Calculated properties

enargite-type Cu3PS4; DFT-r2SCAN; mean LO phonon frequency ωLO: 44 meV
Cu2CrS4 in I-42m; r2SCAN+rVV10 and r2SCAN; mean LO phonon frequency ωLO: 46 meV
CdBeTe2 in #8; r2SCAN+rVV10 and r2SCAN; mean LO phonon frequency ωLO: 26 meV
SrBi2O4 in #166; r2SCAN+rVV10 and r2SCAN; mean LO phonon frequency ωLO: 51 meV
La2ZrSe5 in Pnma; r2SCAN+rVV10 and r2SCAN; mean LO phonon frequency ωLO: 24 meV
La2Ni2O5 in #84; r2SCAN+U; mean LO phonon frequency ωLO: 50 meV
beta-K2Te2; r2SCAN+rVV10 and r2SCAN; mean LO phonon frequency ωLO: 16 meV
2H-MoSeS in P63mc; r2SCAN+rVV10 and r2SCAN; mean LO phonon frequency ωLO: 34 meV
AgAuF4 in #140; DFT-r2SCAN; mean LO phonon frequency ωLO: 26 meV
Ca2Sb2S5 in P21/c; r2SCAN+rVV10 and r2SCAN; mean LO phonon frequency ωLO: 31 meV
Sr2Zn2As3 in #12; DFT-r2SCAN; mean LO phonon frequency ωLO: 23 meV
wurtzite BeSe in P63mc; DFT-r2SCAN; mean LO phonon frequency ωLO: 71 meV
Sr3GaP3 in Cmce; r2SCAN+rVV10 and r2SCAN; mean LO phonon frequency ωLO: 33 meV
Na2SrV4O12 in P4/nbm; DFT-r2SCAN; mean LO phonon frequency ωLO: 52 meV
MgCdSeS in #160; r2SCAN+rVV10 and r2SCAN; mean LO phonon frequency ωLO: 37 meV
Ga3Al2P3S3 in Pmm2; DFT-r2SCAN; mean LO phonon frequency ωLO: 44 meV